Within DFT-HSE06, RbSrCO₃F (P6̄m2) (+2% biaxial strain in the (10-10) plane) is found to have a computed smallest direct gap of 5.857 eV.